First-principles data

r2SCAN+rVV10 run on NaLi3S2 (P21/m) finished: volume = 15.6 Å³/atom